First-principles data

## BaMgF4 (space group No. 63), (110) facet, top layer F, then Ba, from the bulk band edges
HSE06 hybrid DFT results
ionization potential: 8.44 eV

## Cu2Al2Te3S (space group No. 5), (001) facet, top layer Te, then Al, from the bulk band edges
HSE06 hybrid DFT results
ionization potential: 5.63 eV

## Cs3CoBr5 (space group I4/mcm), (100) surface, ending in Cs over 2 Br, from the bulk band edges
r²SCAN+U+rVV10 results
ionization potential: 5.88 eV

## Rb3Mn2Cl7 (space group I4/mmm), (101) surface, ending in half a plane of Cl over MnCl, Cl and Rb, from the bulk band edges
r²SCAN+U+rVV10 results
ionization potential: 6.63 eV

## LaRhO3 (space group Pnma), (100) surface, ending in 2 O over La, from the bulk band edges
HSE06 hybrid DFT results
ionization potential: 5.27 eV

## V4SiSe4S4 (space group No. 216), (210) facet, top layer Se (out of VSe), then S (out of SeS2), V, SeS (out of SeS2), V (out of VSe) and Si, from the bulk band edges
HSE06 hybrid DFT results
ionization potential: 5.89 eV

## FeO (space group C2/m), (111) surface, ending in FeO over FeO, from the bulk band edges
r²SCAN+U results
ionization potential: 4.03 eV

## AgMg2InSe4 (space group No. 8), (001) facet, top layer Mg, then Se, from the bulk band edges
HSE06 hybrid DFT results
ionization potential: 5.31 eV

## NaLaNiWO6 (space group No. 11), (001) facet, top layer a half layer of Na2O2, then WO2, from the bulk band edges
r²SCAN+U results
ionization potential: 5.54 eV

## PtS (space group No. 84), (001) facet, top layer a half layer of Pt, then 2 S, from the bulk band edges
r2SCAN meta-GGA results
ionization potential: 6.03 eV

## 6-MnP4 (space group No. 2), (010) facet, top layer MnP4, then MnP2, from the bulk band edges
HSE06 hybrid DFT results
ionization potential: 5.57 eV

## AgMg2GaTe4 (space group I-42m), (101) surface, ending in half a plane of Ag over Te, from the bulk band edges
HSE06 hybrid DFT results
ionization potential: 5.76 eV